Computed values

rev-vdW-DF2 with spin-orbit coupling predicts that a bilayer of SnSSe (S-Sn-Se from the bottom) on SnS2 in AbC AcB stacking (stacking listed bottom to top, anions in uppercase, layers strained to a common in-plane lattice constant) (remark: not checked against measurements) has a Γ-point valence band edge referenced to the upper vacuum level of -5.901 eV, a projected weight of the highest-energy valence band state on layer 1 from the bottom of 0.00 %, a projected weight of the highest-energy valence band state on layer 2 from the bottom of 100 %, a CBM energy at the M point referenced to the top-surface vacuum level of -5.339 eV, a proportion of the conduction-band-edge state localised in layer 1 from the bottom of 27 % and a proportion of the conduction-band-edge state localised in layer 2 from the bottom of 73 %. HSE06 at r2SCAN's lattice predicts that the H–Ge complex (H_i–Ge_Y) in cubic yttrium oxide (Ia-3, No. 206) (charge 0, C1 symmetry, local vibrational mode: the highest of 3, mainly a stretch of O-H) (remark: rough, as the stretch pulls hard on its neighbours) has a harm. freq. of 3139 cm^-1. G0W0@ωB97X-D3(BJ)//ωB97X-D3(BJ) gives gaseous SiCl(OMe)3 (name: chlorotrimethoxysilane) (remark: not checked against measurements) a binding energy of occupied level 13 counted down from the HOMO, degenerate levels counted once of 22.7 eV, a binding energy of occupied level 14 counted down from the HOMO, degenerate levels counted once of 23.2 eV, a binding energy of occupied level 15 counted down from the HOMO, degenerate levels counted once of 25.2 eV, a binding energy of occupied level 16 counted down from the HOMO, degenerate levels counted once of 31.4 eV and a binding energy of occupied level 17 counted down from the HOMO, degenerate levels counted once of 32.2 eV. optB88-vdW//rev-vdW-DF2 predicts that the overall reaction HfI4(g) + SiCl4(g) + 4H2(g) = HfSi(s) + 4HCl(g) + 4HI(g) (remark: this method missed its lab check, putting depositions too far uphill) has a reaction energy from total electronic energies of 6.84 eV, a Gibbs reaction energy at 200 °C, all gases at 1 bar each of 5.27 eV, a Gibbs reaction energy at 300 °C, all gases at 1 bar each of 4.97 eV and a Gibbs reaction energy at 400 °C, all gases at 1 bar each of 4.66 eV. ωB97M-V/SMD//B3LYP-D4 predicts that Si–Si bond rupture by HF in an aqueous medium for silicon modeled as SiH3-SiH3 (associative pathway, 6 additional explicit waters, etchant concentration 1 mol/L) (remark: this method missed its lab check) has a gas-phase electronic contribution to the activation free energy at 25 °C of 75.2 kJ/mol, an implicit-solvent correction to the activation free energy at 25 °C of -20.2 kJ/mol, a ZPE correction to the activation free energy at 25 °C of -3.5 kJ/mol, a ΔH‡_thermal (25 °C, excl. ZPE) of 4.5 kJ/mol and an entropic barrier −TΔS‡ at 25 °C of 38.1 kJ/mol. HSE06 gives N-on-O substitutional defect near the amorphous HfO2/amorphous In3GaZn2O8 heterointerface (6.4 Å into the amorphous In3GaZn2O8 from interface 1, at a site bonded to 1 Ga + 2 In + 1 Zn, Fermi level at the VBM of amorphous In3GaZn2O8, against N2 molecules and O2 molecules) (remark: one site in one model; includes a wider rearrangement of the stack; not checked against measurements) an E_f (q = +3) of -0.11 eV, an E_f (q = +2) of 1.03 eV and an E_f (q = +1) of 3.45 eV. HSE06 predicts that Al substituting for Sc (Al_Sc) in C-type scandium oxide (6-fold O-coordinated Sc site, mean distance 2.12 Å, total magnetic moment 1 μB for q = +1 and 0 μB for q = 0, metastable configuration for q = 0) (remark: such energies were too low in their lab check) has a vertical emission energy for radiative electron capture at charge state +1 of 3.58 eV and an E_opt (vertical), hole photoionization to the valence band from charge +1 of 2.12 eV. rev-vdW-DF2//r2SCAN+rVV10 predicts that acetic acid adsorbed on fluorinated MgO(111), with 13.1 bridging F per nm² (associative (non-dissociative) adsorption at 1.09 nm⁻²) (remark: not checked against measurements) has an adsorption energy (negative if bound) of -0.23 eV.